DFT results

Compound & Symmetry & Functional & Bulk modulus K [GPa] \\
\hline
MgCu$_2$SiTe$_4$ & I$\bar{4}$2m, no. 121 & r²SCAN+rVV10 & 55 \\